Compound  Space group  Theory  Remark  Net moment [μB per atom]
YPdGa₂  Cmcm  PBEsol  -  0.0
ScMnNi4  F-43m  r²SCAN  -  0.9
Ni₃Pb₂S₂  R3̄m  r²SCAN  -  0.0
K2TiP2  I-42d  r²SCAN  -  0.0
RbP2N3S  P21  r2SCAN+rVV10  -  0.0
La₂CdTe₄  Fd3̄m  r2SCAN+rVV10  -  0.0
NaVMoCl₆  P312  PBE  -  0.0
CePdIn  P6̄2m  PBE  -  0.1
Tm₂AuSi₃  Imm2  r²SCAN  4f moments left out  0.0
Li₂CaSn  P6₃mc  HSE06  -  0.0
Zr₃O₄TeS  I4mm  r2SCAN+rVV10  -  0.0
Mn₅Ga₂Sn  Imm2  r2SCAN+rVV10  -  0.0
Cs₂AgCuO₂  P2₁/c  r²SCAN  -  0.0
BiFeIrO₆  P312  r2SCAN+U  -  0.0
PbLu2O4  Cmcm  r2SCAN+rVV10  -  0.0
Li2PuO3  Cmmm  r²SCAN  the magnetic order is undecided  0.7